Computed values

| Compound | Space group | Case | Theory | Remark | Result |
|---|---|---|---|---|---|
| WSeTe | P3̄m1, trigonal | - | rVV10 | - | lowest q = 0 optical phonon frequency ν_opt (minus sign if imaginary) 15.59 cm-1 |
| CaLu₂O₄ | Fd3̄m, cubic | - | r2SCAN | - | lowest q = 0 optical phonon frequency ν_opt (minus sign if imaginary) 73.39 cm-1; lattice thermal conductivity at 300 K, averaged over x, y and z 14.65 W/m·K; isotopically pure lattice thermal conductivity κ_pure at 300 K, averaged over x, y and z 14.67 W/m·K |
| Ta₃Cu₂ | I4/mmm, tetragonal | - | SevenNet-0 (machine-learned potential) | - | modulus of rigidity (Hill average) 24.16 GPa; VRH Young's modulus 69.67 GPa; elastic stiffness c11 211.8 GPa; elastic stiffness c12 193.2 GPa; elastic stiffness c13 192.2 GPa; elastic stiffness c33 228.7 GPa |
| Ag₂Ni₃In | R3̄m, rhombohedral | - | LDA | - | mean density of states in a window of roughly ±0.2 eV centred on EF 0.749 states/eV per atom |
| MnSiAl | P4₂/mmc, tetragonal | - | HSE06 | doubtful | modulus of rigidity (Hill average) 30.69 GPa; VRH Young's modulus 69.55 GPa; elastic stiffness c11 183.5 GPa; elastic stiffness c12 -16.08 GPa; elastic stiffness c13 37.10 GPa; elastic stiffness c33 18.95 GPa |
| SrMgIn₂ | Fm3̄m, cubic | - | LDA | - | bulk elastic modulus 41 GPa |
| TaRuCoCu | F4̄3m, cubic | - | PBEsol | - | calculated electronic band gap 0.0 eV |
| ordered Mg₀.₅Hg₀.₅Te | P3m1, trigonal | - | LDA+SOC | - | modulus of rigidity (Hill average) 12.98 GPa; VRH Young's modulus 35.34 GPa; elastic stiffness c11 62.12 GPa; elastic stiffness c12 36.74 GPa; elastic stiffness c13 29.03 GPa; elastic stiffness c33 68.57 GPa |
| SnSSe | P21/m | - | r²SCAN+rVV10 | - | density 5.128 g cm⁻³; nearest-neighbor distance averaged over all atoms 2.618 Å; lattice constant a 6.135 Å; lattice constant b 3.745 Å; cell length c 6.474 Å; lattice parameter β (conventional cell) 90.64 degrees |
| TiNbSiC | P6₃mc, hexagonal | - | PBEsol+DMFT | - | maximum dynamically screened moment of a d shell in the paramagnetic state 0.086 μB; largest instantaneous d-electron local moment 1.692 μB; quasiparticle mass enhancement 1/Z 1.086 |
| MgIr₂Sn₂ | P3̄m1, trigonal | (112̄0)-plane biaxial strain: -0.75% | optB88-vdW | - | mean density of states in a window of roughly ±0.2 eV centred on EF 0.411 states/eV per atom |
| Ac₂Lu₂Te₅S | Cm, monoclinic | (010) plane strained biaxially by -2.4%, remaining dimensions unchanged | PET-MAD-S 1.6 (machine-learned potential) | - | elastic strain energy 14.50 meV per atom; ⟨σ∥⟩ (tension positive) -3.082 GPa |
| YNbN₂ | P6₃/mmc, hexagonal | (0001) plane strained biaxially by +4.5%, remaining dimensions unchanged | PBEsol | - | elastic strain energy 81.55 meV per atom; ⟨σ∥⟩ (tension positive) 22.18 GPa |
| Sr₂TiGeO₆ | Fm3̄m, cubic | - | r2SCAN | doubtful | harmonic mean of the directional hole effective masses 1.097 mₑ |
| Hf₂MnAu | P4/mmm, tetragonal | - | HSE06 | - | mean density of states in a window of roughly ±0.2 eV centred on EF 0.504 states/eV per atom; mean magnitude of the group velocity on the Fermi surface 3.826 10⁵ m/s |
| Hf₂ZrSeTe₅ | P3m1, trigonal | at 2 GPa | r²SCAN+D3(BJ) | - | lowest q = 0 optical phonon frequency ν_opt (minus sign if imaginary) 23.28 cm-1 |